Task: estimate the r²SCAN result for Ca9O2F14 [P-3].
Answer: B/G 2.26, P-wave velocity V_P 6.54 km/s, speed of sound (transverse waves) 3.45 km/s, average acoustic velocity 3.85 km/s, Θ_D 470 K and minimal lattice thermal conductivity (k_min) 1.3 W m-1 K-1

Q: What does r2SCAN+U give for MnSnMoO6 [P4_2nm]?
A: The dE_g/dP is 18.5 meV/GPa, the calculated band-gap deformation potential dE_g/d ln V is -3.93 eV, the calculated change in the smallest direct energy gap per unit volumetric strain is -4.33 eV, the log-log slope of magnetic moment versus volume is 0.31 and the bulk modulus of elasticity is 212 GPa.

Q: What does r2SCAN+rVV10 give for Ba4As2S [I-42d]?
A: The CBM effective mass is 0.64 m_e.

Q: What does r²SCAN give for Ti3TaFe8 [R3m]?
A: The magnetization is 1.03 T and the DOS spin polarization at E_F is -10 %.

Q: What does r²SCAN give for Pb5HfTi4O15 [Cm]?
A: The mean atomic volume is 13.2 Å³ per atom.

Q: What does r2SCAN+rVV10 give for C14H12F2N4O4 [Cc]?
A: The average Bader volume of C is 8.4 Å³, the average Bader volume of H is 5.6 Å³, the average Bader volume of O is 16.0 Å³, the average Bader volume of N is 13.8 Å³ and the average Bader volume of F is 15.9 Å³.

Task: estimate the r²SCAN result for HfZr5Ti2 [Immm].
Answer: ħω_p 2.73 eV, Fermi-surface rms average of v_F 2.35 ×10⁵ m/s, ρ·λ 17.5 ×10⁻¹⁶ Ω m², minimum plasma frequency 2.38 eV, ω_p,max 2.90 eV and resistivity–mean free path product along the best axis 16.1 ×10⁻¹⁶ Ω m²

Task: estimate the r²SCAN result for FeCo2Zn [P4/mmm].
Answer: average Bader volume of Fe 10.7 Å³, average Bader volume of Co 11.9 Å³ and average Bader volume of Zn 11.7 Å³